InGaZnO₄ (amorphous), Zn atom (bonded to 5 O; 3.92 Å from the defect) at interstitial H (charge -1; as H on metal; nearest metals Zn at 1.8 Å, Ga at 1.8 Å, In at 2.1 Å, In at 2.7 Å and Zn at 3.1 Å) / r2SCAN (remark: not checked against measurements; a learned potential made the glass; usually not the lowest form at this charge; without the cell's charged background, about 0.2 eV higher per unit of positive charge; with the core hole its sign may differ) / initial-state Zn 1s binding energy relative to the average for zinc in the defect-free film -0.05 eV / change in the atom's initial-state Zn 1s binding energy on introducing the defect -0.01 eV